DFT results

crystal & system & theory & remark & log10 of the defect's diffusivity in cm²/s (charge +2, at 100 °C) & log10 of the defect's diffusivity in cm²/s (charge +2, at 200 °C) & log10 of the defect's diffusivity in cm²/s (charge +2, at 300 °C) & log10 of the defect's diffusivity in cm²/s (charge +2, at 400 °C) \\
\hline
low-density a-InGaZnO₄ containing one V_O, ρ = 5.24 g cm⁻³ & 168-atom supercell, sample 3 & HSE06 + transition-state theory with r²SCAN prefactors & a learned potential made the glass; not checked against measurements; corrected for the glass's own relaxation & -22.4 & -17.6 & -14.6 & -12.5 \\